transition-state theory on r2SCAN+rVV10 gives the reaction Mo(NtBu)2(NMe2)* + H2 → MoH(NtBu)2* + HNMe2 on hydroxylated monoclinic ZrO2(-111), with 4.5 bridging OH per nm², carrying the product of O-H* + Mo(NtBu)2(NMe2)2 → O-Mo(NtBu)2(NMe2)* + HNMe2 (lateral cell area 1.33 nm², under 10 Pa of gas) (remark: not checked against measurements) an Arrhenius activation energy referenced to the adsorbed state at 250 °C of 1.62 eV, a log10 of the pre-exponential factor for the reaction from the adsorbed state in s⁻¹ at 250 °C of 10.6, a log10(k/s⁻¹) from the adsorbed state at 250 °C of -5.0, a log10(k_−1/s⁻¹) for the reverse step at 250 °C of -1.2, an Arrhenius desorption energy E_des of the gaseous product, T = 250 °C of 0.76 eV and a log10 A (s⁻¹) for desorption of the gaseous product at 250 °C of 17.6.

transition-state theory on r2SCAN+rVV10 gives the reaction RuCpEt(CO)2 → Ru(C5H5)(CO)2* + Et* (RuCpEt(CO)2 = dicarbonyl(cyclopentadienyl)(ethyl)ruthenium) at a full inhibitor layer of acetic acid (bound by AcOH → C2H3O2* + ½ H2; 5.6 per nm²) on pristine TiN(100) (lateral cell area 1.78 nm², under 10 Pa of gas) (remark: not checked against measurements; an unconfirmed saddle; with estimated vibrations) an Arrhenius activation energy referenced to the adsorbed state at 250 °C of 2.47 eV, a log10 of the pre-exponential factor for the reaction from the adsorbed state in s⁻¹ at 250 °C of 13.7, a log10(k/s⁻¹) from the adsorbed state at 250 °C of -10.1 and a log10 of the gross forward rate per site in s⁻¹ at 250 °C, not corrected for the reverse reaction of -20.4.

transition-state theory on ωB97M-V//r2SCAN+rVV10 gives the reaction CCTBA → Co2(CO)5(C6H10)* + CO (CCTBA = dicobalt hexacarbonyl tert-butylacetylene) at a full inhibitor layer of (dimethylamino)trimethylsilane (bound by SiMe3(NMe2) + H* → SiC3H9* + C2H7N; 0.7 per nm²) on methylated amorphous SiO2 (a model of SiOCH), with 2.8 Si-CH3 and 1.4 OH per nm² (1.45 nm² cell, gas at 10 Pa) (remark: not checked against measurements; its electronic state is in doubt; one patch of a glass that a learned potential made; the slab may have a lower form; with estimated vibrations) an Arrhenius activation energy referenced to the adsorbed state at 250 °C of 2.11 eV, a log10(k/s⁻¹) from the adsorbed state at 250 °C of -8.9, a log10(k_−1/s⁻¹) for the reverse step at 250 °C of 2.1 and a log10 of the reactive sticking probability at 250 °C of -20.3.

transition-state theory on optB88-vdW//r2SCAN+rVV10 gives the reaction HfCp(NMe2)3 → C11H22HfN3* + H* (by C-H scission; HfCp(NMe2)3 = (cyclopentadienyl)tris(dimethylamido)hafnium) at a full inhibitor layer of isopropanol (bound by iPrOH → C3H7O* + ½ H2; 3.4 per nm²) on bare (111) face of copper (lateral cell area 1.48 nm², under 10 Pa of gas) (remark: not checked against measurements; the inhibitors move aside, over an unknown barrier; with estimated vibrations) an Arrhenius activation energy referenced to the adsorbed state at 250 °C of 1.10 eV, a log10(k/s⁻¹) from the adsorbed state at 250 °C of 2.1 and a log10 of the reactive sticking probability at 250 °C of -9.7.

transition-state theory on r2SCAN+rVV10 gives the reaction [C4H9S]* + HfCl4 → Cl* + [C4H9S]HfCl3* at a full inhibitor layer of butanethiol (bound by BuSH → C4H9S* + ½ H2; 6.1 per nm²), less one molecule per cell, on bare (110) face of tungsten (lateral cell area 1.48 nm², under 10 Pa of gas) (remark: not checked against measurements; from a constrained structure, not a true saddle; the reference layer relaxed to a lower form; the top may be a constrained point on the way into the layer; with estimated vibrations) an Arrhenius activation energy referenced to the adsorbed state at 250 °C of 0.64 eV, a log10 of the pre-exponential factor for the reaction from the adsorbed state in s⁻¹ at 250 °C of 11.6, a log10(k/s⁻¹) from the adsorbed state at 250 °C of 5.4, a log10(k_−1/s⁻¹) for the reverse step at 250 °C of -1.1 and a log10 of the gross forward rate per site in s⁻¹ at 250 °C, not corrected for the reverse reaction of -3.8.

transition-state theory on rev-vdW-DF2//r2SCAN+rVV10 predicts that the reaction Ru(tmm)(CO)3 → C7H5O3Ru* + H* (by C-H scission; Ru(tmm)(CO)3 = tricarbonyl(trimethylenemethane)ruthenium) at a full inhibitor layer of 3-hexyne (bound by hexyne → C6H9* + ½ H2; 3.0 per nm²), less one molecule per cell, on bare Pt(111) (1.67 nm² cell, gas at 10 Pa) (remark: not checked against measurements; with estimated vibrations) has an Arrhenius activation energy referenced to the adsorbed state at 250 °C of 0.44 eV, a log10(k/s⁻¹) from the adsorbed state at 250 °C of 8.9, a log10(k_−1/s⁻¹) for the reverse step at 250 °C of 9.1 and a log10 of the reactive sticking probability at 250 °C of -9.2.

transition-state theory on rev-vdW-DF2//r2SCAN+rVV10 gives the reaction O-H* + Si2H6 → O-SiH2(SiH3)* + H2 on amorphous HfO2 with 6.7 OH per nm² (1.19 nm² cell, gas at 10 Pa) (remark: this method missed its lab check on sticking probabilities; one patch of a glass that a learned potential made) an Arrhenius activation energy referenced to the adsorbed state at 250 °C of 0.66 eV, a log10(k/s⁻¹) from the adsorbed state at 250 °C of 4.4, a log10(k_−1/s⁻¹) for the reverse step at 250 °C of 3.4 and a log10 of the reactive sticking probability at 250 °C of -7.0.

transition-state theory on r2SCAN+rVV10 gives the reaction CoCp2 → C10H9Co* + H* (by C-H scission; CoCp2 = bis(cyclopentadienyl)cobalt) at a full inhibitor layer of aniline (bound by aniline → C6H6N* + ½ H2; 1.9 per nm²), less one molecule per cell, on bare Ru(0001) (1.57 nm² cell, gas at 10 Pa) (remark: not checked against measurements; with estimated vibrations) an Arrhenius activation energy referenced to the adsorbed state at 250 °C of 0.33 eV, a log10 of the pre-exponential factor for the reaction from the adsorbed state in s⁻¹ at 250 °C of 13.1, a log10(k/s⁻¹) from the adsorbed state at 250 °C of 9.9, a log10(k_−1/s⁻¹) for the reverse step at 250 °C of 5.3 and a log10 of the reactive sticking probability at 250 °C of 0.0.

transition-state theory on ωB97M-V//r2SCAN+rVV10 gives the reaction MoOF3* + H2 → MoHOF2* + HF on amorphous Al₂O₃ at 7.2 OH per nm² with surface O-MoOF₃* formed via O-H* + MoOF₄ → O-MoOF₃* + HF (lateral cell area 1.11 nm², under 10 Pa of gas) (remark: not checked against measurements; a lower path may exist; one patch of a glass that a learned potential made; the slab has a lower form) an Arrhenius activation energy referenced to the adsorbed state at 250 °C of 1.44 eV, a log10(k/s⁻¹) from the adsorbed state at 250 °C of -3.3, a log10(k_−1/s⁻¹) for the reverse step at 250 °C of 9.7 and a log10 of the reactive sticking probability at 250 °C of -16.2.

transition-state theory on r2SCAN+rVV10 gives the reaction N-H* + Ru(acac)2(CO)2 → N-Ru(acac)(CO)2* + Hacac (Ru(acac)2(CO)2 = bis(acetylacetonato)dicarbonylruthenium) on amorphous Si₃N₄ film surface with NH₂ and NH site densities of 4.3 and 4.3 nm⁻², respectively (lateral cell area 2.33 nm², under 10 Pa of gas) (remark: this method missed its lab check on sticking probabilities; its edge-sharing tetrahedra may be unusually reactive; one patch of a glass that a learned potential made; the saddle may be that of another motion; the slab has a lower form) an Arrhenius activation energy referenced to the adsorbed state at 250 °C of 1.39 eV, a log10 of the pre-exponential factor for the reaction from the adsorbed state in s⁻¹ at 250 °C of 12.5, a log10(k/s⁻¹) from the adsorbed state at 250 °C of -0.9, a log10(k_−1/s⁻¹) for the reverse step at 250 °C of 10.4 and a log10 of the reactive sticking probability at 250 °C of -12.2.

transition-state theory on optB88-vdW//r2SCAN+rVV10 predicts that the reaction Ru(tmm)(CO)3 → Ru(tmm)(CO)2* + CO (Ru(tmm)(CO)3 = tricarbonyl(trimethylenemethane)ruthenium) on (3 OH + 1 H₂O) per 4 top Ga atoms on GaN(0001) (lateral cell area 1.05 nm², under 10 Pa of gas) (remark: r2SCAN+rVV10 missed its lab check on sticking probabilities; the polar slab has an unscreened field; the slab has a lower form) has an Arrhenius activation energy referenced to the adsorbed state at 250 °C of 1.59 eV, a log10(k/s⁻¹) from the adsorbed state at 250 °C of -2.2, a log10(k_−1/s⁻¹) for the reverse step at 250 °C of 8.8 and a log10 of the reactive sticking probability at 250 °C of -14.5.

transition-state theory on optB88-vdW//r2SCAN+rVV10 predicts that the reaction HfCp(OMe)3 → C8H13HfO3* + H* (by C-H scission; HfCp(OMe)3 = (cyclopentadienyl)trimethoxohafnium) on clean C54-TiSi₂(001) surface (lateral cell area 1.57 nm², under 10 Pa of gas) (remark: r2SCAN+rVV10 missed its lab check on sticking probabilities; other bonds change too; the slab has a lower form) has an Arrhenius activation energy referenced to the adsorbed state at 250 °C of 0.82 eV, a log10(k/s⁻¹) from the adsorbed state at 250 °C of 5.3, a log10(k_−1/s⁻¹) for the reverse step at 250 °C of 7.3 and a log10 of the reactive sticking probability at 250 °C of 0.0.

transition-state theory on rev-vdW-DF2//r2SCAN+rVV10 gives the reaction Ta(NMe2)5 → Ta(NMe2)4* + NMe2* (Ta(NMe2)5 = pentakis(dimethylamido)tantalum) at a full inhibitor layer of acetic acid (bound by AcOH → C2H3O2* + ½ H2; 5.2 per nm²), less one molecule per cell, on clean c-TaN(100), distorted (lateral cell area 1.54 nm², under 10 Pa of gas) (remark: not checked against measurements; from a constrained structure, not a true saddle; its electronic state is in doubt; the ideal slab's distortion is peculiar to this cell; with estimated vibrations) an Arrhenius activation energy referenced to the adsorbed state at 250 °C of 1.86 eV, a log10(k/s⁻¹) from the adsorbed state at 250 °C of -7.7 and a log10 of the gross forward rate per site in s⁻¹ at 250 °C, not corrected for the reverse reaction of -15.5.

transition-state theory on optB88-vdW//r2SCAN+rVV10 gives the reaction C3H9Si* + H2 → C3H10Si + H* at a full inhibitor layer of (diethylamino)trimethylsilane (bound by SiMe3(NEt2) → C4H10N* + SiC3H9*; 1.3 per nm²) on bare (110) face of molybdenum (lateral cell area 1.54 nm², under 10 Pa of gas) (remark: r2SCAN+rVV10 missed its lab check on layers' densities and losses; a barrierless path may exist; a lower path may exist; the saddle may be that of another motion) an Arrhenius activation energy referenced to the adsorbed state at 250 °C of 0.69 eV, a log10(k/s⁻¹) from the adsorbed state at 250 °C of 6.5 and a log10 of the reactive sticking probability at 250 °C of -8.4.

transition-state theory on optB88-vdW//r2SCAN+rVV10 gives the reaction O-H* + Ru(EtCp)2 → O-Ru(EtCp)* + EtCpH (Ru(EtCp)2 = bis(ethylcyclopentadienyl)ruthenium) at a full inhibitor layer of (dimethylamino)trimethylsilane (bound by SiMe3(NMe2) + H* → SiC3H9* + C2H7N; 3.3 per nm²), less one molecule per cell, on Si₀.₅Ge₀.₅(100) terminated with OH on the Si atom and H on the Ge atom of every dimer, on alternate sides of the row (lateral cell area 1.22 nm², under 10 Pa of gas) (remark: not checked against measurements; one random arrangement of the alloy; with estimated vibrations) an Arrhenius activation energy referenced to the adsorbed state at 250 °C of 2.14 eV, a log10(k/s⁻¹) from the adsorbed state at 250 °C of -8.3, a log10(k_−1/s⁻¹) for the reverse step at 250 °C of 12.7 and a log10 of the reactive sticking probability at 250 °C of -15.8.

transition-state theory on HSE06-D3(BJ)//r2SCAN+rVV10 predicts that the reaction MoOCl4 → MoCl4* + O* on Si(100)-(2×1) with one Si–NH₂ and one Si–H per dimer and all Si–NH₂ sites along the same edge of the row (lateral cell area 1.18 nm², under 10 Pa of gas) (remark: r2SCAN+rVV10 missed its lab check on sticking probabilities; an electron probably moves on adsorption; with estimated vibrations) has an Arrhenius activation energy referenced to the adsorbed state at 250 °C of 0.86 eV and a log10(k/s⁻¹) from the adsorbed state at 250 °C of 5.6.